Simulation summary

We ran r²SCAN+U on Tl2PuBr2Cl4 (space group C2/m) and found that its magnetic moment per atom is 0.44 μ_B/atom.
We ran r2SCAN on Y3MgO (space group Pm-3m) and found that its average Bader volume per Y atom is 23.6 Å3, its average Bader volume per Mg atom is 28.7 Å3 and its average Bader volume per O atom is 13.5 Å3.